DD-r²SCAN gives S_O in α-quartz GeO2 (P3121, no. 152) (μ_tot(q = +2) = 0 μB, μ_tot(q = +1) = 1 μB, q = +1 in a metastable atomic configuration) (remark: it has rearranged away from the named sites; the same atoms are lower as another defect) a transition level above valence band (+2/+1) of 4.15 eV and a transition level below conduction band (+2/+1) of 3.67 eV. DD-r²SCAN gives Ta_i in zincblende AsGa (spin state with total moment 2 μB for defect charge +1 and 1 μB for defect charge 0) a transition level above valence band (+1/0) of 1.27 eV and a transition level below conduction band (+1/0) of 0.08 eV. rev-vdW-DF2 on r²SCAN+rVV10 geometries gives the reaction Si-F + H2S → Si-SH + HF of one molecule with one Si-F bond in FSG (SiOF) with 7 at.% F (modeled as Si36F8O68) (at one 1.58 Å bond picked for a low transition state and for a low product, with the attacked Si bonded to 1 F and 3 O, and the leaving F to 1 Si) (remark: barely checked against measurements; the glass is a bond-switching model; probably about 0.2 eV too low, to judge by coupled cluster on molecules) a transition-state energy (relative to the free gas and the empty glass) of 1.29 eV and an activation barrier (from the molecule's lowest state beside the bond) of 1.67 eV. RPBE on rescaled r²SCAN geometries predicts that a free-standing (110) slab, 1.6 nm thick, of SiTa2 (I4/mcm, no. 140) (15-atomic-layer slab, Ta-terminated on both sides, unrelaxed spacing of 0.75 Å to the subsurface Si layer) (remark: this method missed its lab check on elements' work functions) has a work function of 3.89 eV. RPBE predicts that O diffusion along the coincidence interface of Ru(0001) with O-terminated α-quartz SiO2(0001) (domain-matched at 13:4 surface unit cells, 13.9° twist, SiO2 carrying strains of -0.9% and -0.9%) (remark: the same calculation in r2SCAN missed its lab check; an idealized interface; some host atoms leave their sites in the lowest form) has a segregation energy from its most stable site in bulk Ru (negative if bound) of -3.30 eV. r²SCAN+rVV10 predicts that the ligand transfer F* + BCl3 → Cl* + BFCl2, which hands Cl to a top Al atom (originally bonded to 3 N and 3 F) on AlN(0001) with F:Al(top) = 3:4 (lateral cell area of 1.33 nm²) (remark: the polar slab has an unscreened field) has a Cl-Al distance at the transition state (a bond that the reaction forms) of 2.16 Å, a B-F distance at the transition state (a bond that the reaction forms) of 1.38 Å, a B-Cl distance at the transition state (a bond that the reaction breaks) of 2.84 Å, a F-Al distance at the transition state (a bond that the reaction breaks, shorter of two) of 1.93 Å, a F-Al distance at the transition state (a bond that the reaction breaks, longer of two) of 3.51 Å and a lower bound on the transition state's imaginary frequency of 72 cm-1. LAK on r²SCAN geometries gives an O atom (bonded to 1 In, 1 Ga and 2 Zn; 3.60 Å from the defect) at an O vacancy (charge +2; the missing O was bonded to 1 In, 1 Ga and 2 Zn; nearest metals Zn at 2.2 Å, Zn at 2.4 Å, Ga at 2.5 Å, In at 2.6 Å and Ga at 3.5 Å) in InGaZnO4 in the amorphous state (remark: such values missed their lab check; a learned potential made the glass; the sign means little, as η is near 1) a quadrupole coupling C_Q of ¹⁷O of -0.63 MHz. r²SCAN on r²SCAN+rVV10 geometries predicts that a substrate-free film of 7 cation layers cut parallel to (0001) from a wurtzite-type ZnO crystal (P63mc) (2×2 cell (36 Å²), OH⁻ on the +P face and H⁺ on the −P face, 2 each, 1 Be-for-Zn substitution(s) in the outermost cation layer at the +P surface) (remark: not checked against measurements; sensitive to the arrangement of H) has a change on doping in the vacuum-level step (polarization's positive face minus polarization's negative face) of 0.99 eV. PBEsol ΔSCF on r²SCAN+rVV10 geometries predicts that a C atom (bonded to 3 H and N; one of 2 alike) of intact adsorbed HNMe2 on bare β-Si3N4(10-10) (coverage 0.76 per nm²) (remark: not checked against measurements; a bond of the surface opens) has a core-level C 1s binding-energy shift (relative to C bonded to 3 H and N in gaseous HNMe2) of 1.27 eV. rev-vdW-DF2 predicts that Rh(CH2CHCH2)(CO)2 adsorbed on Si-terminated MnP-type RhSi(011) (axes b < a < c) precovered with 12.6 H per nm² (1.58 nm² cell) (remark: the layer rearranges into a higher form than its reference, and a lower one may exist) has a net Bader charge on the adsorbate of -0.90 e, a work function change on adsorption of -0.16 eV and a highest harmonic wavenumber of the adsorbate of 3149 cm-1. HSE06 at r²SCAN's lattice predicts that P on Si's site next to Ti on Hf's site in HfSiO4 (I41/amd) (charge -2, C1 symmetry, atom: the defect's P, with 3 O and 1 Si as neighbours) has a single-atom (Einstein) wavenumber (stiffest axis, with all other atoms held) of 696 cm-1. ωB97X-D3(BJ) gives the gas-phase protolysis TaCl5 + CH3CH2OH → Ta(CH3CH2O)Cl4 + HCl an activation entropy at 298 K and 1 bar (from separated reactants, singlet path) of -169.0 J/(mol K) and a zero-point contribution to the activation enthalpy (from separated reactants, singlet path) of -8.2 kJ/mol. transition-state theory with Eckart tunneling on r²SCAN-D4//ωB97X-D3(BJ) predicts that the gas-phase ligand exchange Cu(dmap)2 + SiH2I2 → Cu(dmap)I + SiH2IOCH(CH2N(CH3)2)(CH3) (dmap: 1-dimethylamino-2-propoxide) (remark: not checked against measurements; part of the path wasn't followed, so the barrier may be higher; overstated, as the saddle lies below the reactants) has a log10 of the rate constant in cm³ molecule⁻¹ s⁻¹ (100 °C, high-pressure limit) of -10.1, a log10 of the rate constant in cm³ molecule⁻¹ s⁻¹ (200 °C, high-pressure limit) of -11.3, a log10 of the rate constant in cm³ molecule⁻¹ s⁻¹ (300 °C, high-pressure limit) of -12.2 and a log10 of the rate constant in cm³ molecule⁻¹ s⁻¹ (400 °C, high-pressure limit) of -12.8. HSE06 ΔSCF on r²SCAN geometries predicts that a Ga atom (neighbours O at 1.86, 1.93, 1.95 and 2.04 Å; H at 1.64 Å; nearest metal Ga at 3.09 Å; 1.64 Å from the defect) at an O vacancy holding one H (charge -1; as H on metal; the missing O was bonded to 3 Ga; nearest metals Ga at 2.0 Å, Ga at 2.0 Å, Ga at 2.6 Å, Ga at 2.7 Å and Ga at 3.0 Å) in Ga2O3 in the amorphous state (remark: not checked against measurements; a learned potential made the glass; metals trap two of the electrons; without the cell's charged background, about 0.2 eV higher per unit of positive charge) has a core-level Ga 2p binding-energy shift (relative to its element's mean in the defect-free film) of -0.43 eV. r2SCAN predicts that an O atom (bonded to 1 In and 2 Ga; 3.73 Å from the defect) at an O vacancy holding two H (charge +2; as one H on metal and a hydroxyl; the missing O was bonded to 3 Ga; nearest metals Ga at 2.0 Å, Ga at 2.1 Å, Ga at 2.3 Å, Ga at 2.8 Å and Ga at 3.1 Å) in amorphous indium gallium oxide with an atomic In:Ga ratio of 1:2 (remark: such values missed their lab check; a learned potential made the glass) has a quadrupole coupling C_Q of ¹⁷O of 5.12 MHz and a field-gradient asymmetry η of 0.35. r2SCAN predicts that Mg_Si–Na_i in quartz (O2Si) (P3221, no. 154) (minimum-energy configuration at every charge state) (remark: depends on the cell's size; not checked against measurements) has a relaxation volume (charge 0) of 34.0 Å³. rev-vdW-DF2//r²SCAN+rVV10 predicts that a neutral Bi atom on P's site in H-covered 2×2 GaP(001) surface (one H per dimer, 1.18 nm² cell) (remark: r2SCAN+rVV10 missed its lab check; includes a rearrangement of the surface) has a segregation energy from the ninth atomic layer to the top atomic layer (a covered site) (negative if favourable) of -0.46 eV. RPBE on r²SCAN geometries predicts that dissolved Ga in Ti2N (P42/mnm) (rich limits set by the pure elements or spontaneous vacancies, ignoring other compounds) (remark: the same calculation in r2SCAN missed its lab check; this route is in doubt) has an equilibrium activation energy of diffusion by Ti vacancies, from its most stable site (Ti-rich) of 5.72 eV and an equilibrium activation energy of diffusion by Ti vacancies, from its most stable site (N-rich) of 3.45 eV. r²SCAN on r²SCAN+rVV10 geometries gives a Ru atom (in O2Ru; bonded to 2 O, and to 2 Si of the surface) of reacted RuO4 (split into O2Ru (on Si) and 2 × O (on Si)) on Si(100)-(2×1), with one F on each dimer atom (coverage 0.85 per nm²) (remark: other products may be lower) a Bader charge of Ru (ground state) of 0.43 e. r²SCAN-D4//ωB97X-D3(BJ) gives the gas-phase dissociation Co(CO)(NO)(thf) → Co(NO)(thf) + CO (thf: tetrahydrofuran) (remark: not checked against measurements) a bond dissociation energy at 0 K of 2.06 eV. HSE06 (relaxed in HSE06) + transition-state theory with r²SCAN prefactors gives interstitial hydrogen in amorphous indium gallium zinc oxide (In:Ga:Zn = 3:1:2) (averaged over samples) (remark: a learned potential made the glass; the activation energy is too high, to judge by measurements) a log10 of the defect's diffusivity in cm²/s (at 100 °C, Fermi level at the conduction band minimum, with trapping at charge -1) of -17.5 and a log10 of the defect's diffusivity in cm²/s (at 200 °C, Fermi level at the conduction band minimum, with trapping at charge -1) of -14.1. HSE06 gives Te on O's site in bixbyite In2O3 (Ia-3) (net spin 1 μB at charge +3 and 0 μB at charge +2, in a metastable form at charge +2) (remark: it has rearranged away from the named sites; one charge is never the lowest (negative U); such values missed their lab check) a relaxation energy (charge +3, from the geometry of charge +2) of 1.09 eV, a Huang Rhys factor (charge +3, from the geometry of charge +2) of 43, an effective phonon energy (charge +3, along the +3/+2 configuration coordinate) of 21 meV and an effective phonon energy (charge +2, along the +3/+2 configuration coordinate) of 19 meV. ωB97X-D3(BJ) predicts that the gas-phase ligand exchange RuHCl3 + SiH4 → RuH2Cl2 + SiH3Cl has a Si-H distance (reacting bond in the second reactant) of 1.48 Å, a Si-H Mayer bond order (reacting bond in the second reactant) of 0.96 and a Hirshfeld charge on the Si in the second reactant of 0.29 e. r²SCAN with a full core hole predicts that an O atom (of a hydroxyl; neighbours In at 2.07 Å (which has 5 O), In at 2.14 Å (6 O); H at 0.976 Å; 0.98 Å from the defect) at interstitial H (charge +1; as a hydroxyl; nearest metals In at 2.6 Å, Ga at 2.6 Å, In at 2.8 Å, In at 3.1 Å and In at 3.1 Å) in amorphous In-Ga-Zn-O (In:Ga:Zn = 3:2:1) (remark: such values missed their lab check; a learned potential made the glass; includes a lasting rearrangement of the glass) has a shift of the onset of the O K-edge absorption (relative to the same atom without the defect) of 0.71 eV and a shift of the centroid of the O K-edge absorption (relative to the same atom without the defect) of 0.99 eV.